DFT results

| Formula | Symmetry | Theory | Remark | Formation energy [eV/atom] |
|---|---|---|---|---|
| Ti3MoN4 | #65 | SCAN | doubtful: it includes the strain energy of another functional's geometry | -1.56 |